crystal & symmetry & case & functional & shortest oxygen-tantalum distance [Å] & shortest oxygen-carbon distance [Å] & off-center displacement of O from the vacancy at the nearest ideal C site [Å] & distance from O to the nearest Ta vacancy [Å] \\
\hline
Ta2C & P-3m1 & V_Ta–O complex, O next to 5 Ta and 1 C, host C displaced off the lattice sites & DFT-r2SCAN & 2.11 & 2.61 & 0.23 & 2.4 \\